DFT results

[r²SCAN+rVV10] monoclinic TlTcH2Br8 [C2/m, #12]: largest sphere-integrated spin magnetic moment = 1.81 Bohr magnetons
[r2SCAN meta-GGA] monoclinic TiNi2Pd6 [C2/m, #12]: average QTAIM atomic volume of Ti = 9.2 Å^3, average QTAIM atomic volume of Ni = 11.7 Å^3, average QTAIM atomic volume of Pd = 15.6 Å^3
[r2SCAN meta-GGA] monoclinic Mg2GaGe [P2_1/m, #11]: G-modulus = 33.8 GPa, elastic modulus (E) = 85.1 GPa, ν = 0.26, ρ = 4.02 g/cm^3, bulk modulus under hydrostatic loading = 57.6 GPa, universal anisotropy index (5G_V/GR + KV/KR − 6) = 0.93
[r2SCAN meta-GGA] CaAg2IrF8 [P2/m]: main component Vzz of the EFG tensor at Ag = 5.45 ×10²¹ V/m², silver electric field gradient (EFG) asymmetry parameter = 0.07, main component Vzz of the EFG tensor at Ca = 3.83 ×10²¹ V/m², calcium electric field gradient (EFG) asymmetry parameter = 0.93, size of the Ca NMR quadrupolar coupling CQ = 3.78 MHz, highest ν_NQR(Ca) = 0.734 MHz
[r²SCAN+SOC] orthorhombic C6H4F2O [P2_12_12_1, #19]: spin splitting ΔEVB = 0.00 meV, conduction-electron spin splitting = 0.00 meV
[r2SCAN meta-GGA] orthorhombic YSc [Pnma, #62]: formation energy from the elements = 0.03 eV per atom
[r²SCAN shifted to the HSE06 gap] tetragonal Rb2AgZnF6 [I4/mmm, #139]: static refractive index n(0) = 1.78, ion-clamped dielectric constant = 3.15, n(589 nm) = 2.09, birefringence in the long-wavelength limit = 0.249, birefringence at 589 nm = 0.459, E_onset (direct absorption, α = 1/μm) = 2.33 eV
[r2SCAN meta-GGA] orthorhombic U3Ni5Al19 [Cmcm, #63]: N(EF) including spin-orbit coupling = 0.37 per eV per atom